compound & system & functional & remark & result \\
\hline
a-SiO₂ (4.1 OH/nm²) & reaction Mo(CO)6 → Mo(CO)5* + CO at a full inhibitor layer of acetic acid (bound by AcOH + OH* → C2H3O2* + H2O; 3.4 per nm²), less one molecule per cell,, 10 Pa gas pressure, 1.45 nm² cell & transition-state theory on HSE06-D3(BJ)//r²SCAN+rVV10 & not checked against measurements; one patch of a glass that a learned potential made; the slab has a lower form; with estimated vibrations & Arrhenius activation energy of the reaction from the adsorbed state at 250 °C 1.34 eV; log10 of the rate constant from the adsorbed state in s⁻¹ at 250 °C 0.2; log10(k_−1/s⁻¹) for the reverse step at 250 °C 9.9; kB T² d ln k_des/dT for the gaseous product at 250 °C 0.08 eV; log10 of the desorption rate constant of the gaseous product in s⁻¹ at 250 °C 12.7; base-10 logarithm of the reactive sticking coefficient, 250 °C -11.1 \\
a-InGaZnO₄ (cooling rate 270 K/ps) & Zn atom (bonded to 4 O; to 5 O without the defect; 2.57 Å from the defect) at interstitial H (charge -1; as a hydroxyl; nearest metals Ga at 2.4 Å, In at 2.5 Å, Zn at 2.6 Å, In at 2.7 Å and Zn at 2.7 Å) & DFT-r2SCAN & such values missed their lab check; a learned potential made the glass; it may ionize in a larger cell; metals trap two of the electrons, and in HSE06 such forms are almost never as stable as charge +1; includes a lasting rearrangement of the glass & C_Q (e²qQ/h) of ⁶⁷Zn 37.6 MHz; quadrupole asymmetry parameter η 0.21 \\
Mn at the Σ7 (213̄0)[0001] symmetric tilt grain boundary in hcp Ru & dopant on Ru site, 3.28 dopant atoms/nm² & PBEsol + Landauer transport & the same calculation in r2SCAN missed its lab check on pure metals' clean boundaries; what a magnetic solute adds depends strongly on the functional; may not be converged & spin-up areal resistance 1.45 fΩ m²; RA_↓ 1.45 fΩ m² \\
SiClOH_ads → SiOH_ads + Cl_ads on silicon-terminated tetragonal WSi₂(112) & - & optB88-vdW//rev-vdW-DF2 & not checked against measurements & reaction energy with each species adsorbed separately -0.06 eV \\